SiGe (F-43m), recoiling Si atom, bonded to 4 Ge, 144-atom cell at 0 K, kicked along [-1 -0.72 0.65], 11° from pointing at a bonded neighbour, on a line that passes 0.5 Å from the Ge atom 2.4 Å ahead, one trajectory after a recoil of 20.6 eV / r2SCAN molecular dynamics / PKA displacement at t = 36.88 fs 0.81 Å / PKA displacement at t = 56.29 fs 0.39 Å / PKA displacement at t = 82.65 fs 0.33 Å / PKA displacement at t = 123.21 fs 1.50 Å / PKA displacement at t = 186.91 fs 2.65 Å / PKA displacement at t = 279.3 fs 2.67 Å
Si (Fd-3m), recoiling Si atom, bonded to 4 Si, 144-atom cell at 0 K, kicked about 3° off [221], 19° from pointing at a bonded neighbour, on a line that passes 0.8 Å from the Si atom 2.2 Å ahead, one trajectory after a recoil of 15.7 eV / r2SCAN molecular dynamics / PKA displacement at t = 3.27 fs 0.34 Å / PKA displacement at t = 5.54 fs 0.56 Å / PKA displacement at t = 8.06 fs 0.77 Å / PKA displacement at t = 11.22 fs 0.98 Å / PKA displacement at t = 16.68 fs 1.17 Å / PKA displacement at t = 24.25 fs 1.35 Å